Simulation summary

formula; case; functional; remark; intensity-weighted centroid of the harmonic frequencies [cm^-1]; band position with Morse anharmonic correction [cm^-1]; harmonic wavenumber with deuterium substituted for hydrogen [cm^-1]
α-quartz SiO2(0001), bare and siloxane-reconstructed; band of the symmetric C-H stretch of CH3 bonded to N (2 modes per cell) at the reacting site after the step SiMe3(NMe2) → SiMe3* + NMe2*, 1.4 nm² surface cell; r²SCAN+rVV10; "such values missed their lab check in r2SCAN+rVV10; the product may have lower forms"; 2978; 2854; 2144